PBEsol gives SnAt2 (P63mc) (remark: doubtful: it includes the strain energy of another functional's geometry) a formation energy of -0.6 eV per atom.